According to HSE06, gudmundite (FeSbS) has an electronic dielectric constant of 19.3, an optical index n of 4.39, a birefringence Δn of 0.629, an optical reflectivity at photon energies below E_g of 0.396 and an electronic contribution to the polarizability of 10.1 Å³ per formula unit. According to r2SCAN and r2SCAN+rVV10, ZnIn2S4 (R3m) has an electronic dielectric constant of 6.87, an ionic permittivity of 5.09, an optical index n of 2.62, a birefringence Δn of 0.120, an optical reflectivity at photon energies below E_g of 0.200 and an electronic contribution to the polarizability of 25.1 Å³ per formula unit. As measured, ZnIn2S4 (phase not stated) has an electronic permittivity of 6 (in the basal plane, 300 K, uniaxial (non-spinel) modification, infrared). According to r2SCAN+rVV10 and HSE06, rhombohedral iron(III) hypophosphite (Fe(H2PO2)3) (R-3, No. 148) has an electronic dielectric constant of 3.03, an ionic permittivity of 2.97, an optical index n of 1.74, a birefringence Δn of 0.103, an optical reflectivity at photon energies below E_g of 0.073 and an electronic contribution to the polarizability of 15.7 Å³ per formula unit. According to HSE06, hexagonal tellurium trioxide (TeO3) (P6_322, No. 182) has an electronic dielectric constant of 4.52, an optical index n of 2.13, a birefringence Δn of 0.050, an optical reflectivity at photon energies below E_g of 0.130 and an electronic contribution to the polarizability of 5.65 Å³ per formula unit. At the r2SCAN level, monoclinic Ag4P2S7 (C2/c, No. 15) shows an electronic dielectric constant of 6.17, an ionic permittivity of 3.64, an optical index n of 2.48, a birefringence Δn of 0.121, an optical reflectivity at photon energies below E_g of 0.182 and an electronic contribution to the polarizability of 42.1 Å³ per formula unit. According to HSE06, spinel zinc thiochromite has an electronic dielectric constant of 7.42, an optical index n of 2.72, a birefringence Δn of 0.000, an optical reflectivity at photon energies below E_g of 0.214 and an electronic contribution to the polarizability of 20.4 Å³ per formula unit. According to r2SCAN, trigonal BaCaGa4O8 (P-31m, No. 162) has an electronic dielectric constant of 3.36, an optical index n of 1.83, a birefringence Δn of 0.060, an optical reflectivity at photon energies below E_g of 0.086, an electronic contribution to the polarizability of 20.1 Å³ per formula unit and a highest LO frequency of the IR-active modes of 884 cm^-1. At the HSE06 level, hexagonal La3CuSnSe7 (P6_3, No. 173) shows an electronic dielectric constant of 7.62, an optical index n of 2.76, a birefringence Δn of 0.026, an optical reflectivity at photon energies below E_g of 0.219 and an electronic contribution to the polarizability of 51.6 Å³ per formula unit.